Simulation summary

According to GGA-PBEsol, CdPbTe2 (space group R-3m) (remark: without LO-TO splitting) has a highest zone-center phonon frequency of 112 cm-1.
According to r²SCAN, Mg2Pt3Zn3 (space group Amm2) has a volume of 15 Å³/atom.
According to GGA-PBEsol, In2BP3 (space group I-4m2) (-3% uniaxial strain along [001]) (remark: without LO-TO splitting) has a highest zone-center phonon frequency of 600 cm-1.
At the GGA-PBEsol level, Cs3HIRbTe (space group #107) shows an elastic constant C33 of 22.59 GPa, an elastic constant C44 of 4.02 GPa, a highest zone-centre vibration of the computed cell of 627.6 cm⁻¹, an energy of mixing from Cs4TeHI and Rb4TeHI in the I4mm structure of 15.83 meV/atom, a Poisson's ratio (Hill average) of 0.297 and a longitudinal speed of sound in a polycrystal of 2.112 km/s.
According to GGA-PBEsol, As3B4In2Sb3 (space group #156) (remark: without LO-TO splitting) has a highest zone-center phonon frequency of 628 cm-1.
According to GGA-PBEsol, Mg5NbO6 (space group #12) (remark: doubtful: a missing or small moment may come from starting with too little spin, or none) has a density of states within about 0.4 eV of the Fermi level of 0.569 states/eV per atom, a shear modulus (Hill average) of 85.69 GPa and a Young's modulus (Hill average) of 217.9 GPa.
According to GGA-PBEsol, Ba5Sb4 (space group Cmce) has a volume of 39 Å³/atom.
At the BEEF-vdW level, ordered In0.5Al0.5Sn (space group #123) shows a density of states within about 0.2 eV of the Fermi level of 0.464 states/eV per atom and a mean Fermi velocity of 10.70 10⁵ m/s.
According to GGA-PBEsol, ordered Mg0.4Zn0.6S0.2Se0.8 (space group #160) has a mean electron effective mass of 0.14 m_e.
According to PET-OMAD-S (machine-learned potential), Ge11Si3 (space group #160) has an elastic constant C44 of 37.43 GPa, a Poisson's ratio (Hill average) of 0.247, a Vickers hardness (empirical estimate) of 6.373 GPa, a longitudinal speed of sound in a polycrystal of 5.144 km/s, a transverse speed of sound in a polycrystal of 2.983 km/s and an elastic Debye temperature of 351.3 K.
At the HISS level, ordered Mo0.5W0.5O3 (space group #2) shows a volume of 14 Å³/atom.
According to HSE, ordered Ba0.75Sr0.25 (space group #187) (remark: doubtful) has a mean Fermi velocity of 2.086 10⁵ m/s.